At the DFT-r2SCAN level, CeNi4B [P6/mmm, no. 191] (remark: the magnetic order is undecided) shows a net magnetization of 0.02 μB per atom.
According to DFT-r2SCAN, CaMoC2 [P6_3/mmc, no. 194] has a net magnetization of 0.00 μB per atom.
According to DFT-HSE06, Co2UO6 [P-31m, no. 162] has a net magnetization of 0.00 μB per atom.
According to DFT-r2SCAN, MgAl2O4 [Imma, no. 74] has a net magnetization of 0.00 μB per atom.